Simulation summary

PBEsol on rescaled r2SCAN geometries gives (010) cleavage of ZrSi2 (zirconium disilicide) in Cmcm (C49 structure, axes c < a < b, cut between atomic planes 1.53 Å apart, with Si outermost on both sides) (remark: not checked against measurements) an ideal work of separation W_sep to create two unrelaxed surfaces of 4.09 J m-2 and a maximum traction under rigid separation (estimated at the r2SCAN peak-traction opening) of 29.9 GPa.
r2SCAN+rVV10 on r2SCAN geometries gives (111) cleavage of InSb (indium monoantimonide) in F-43m (split across an interplanar gap of 2.84 Å, exposing indium on one face and antimony on the opposite face) (remark: not checked against measurements; may depend on the slab's thickness) an ideal work of separation W_sep to create two unrelaxed surfaces of 1.819 J m-2.